Calculated properties

ZrWC2 in P-6m2, (11-20) surface, 6.1 Å film
functional: PBEsol
remark: doubtful
density of states within about 0.2 eV of the Fermi level: 0.379 states/eV per atom

Ta2MoCo9 in R-3m, (0001) surface, 12.3 Å film
functional: PBE
density of states within about 0.2 eV of the Fermi level: 1.292 states/eV per atom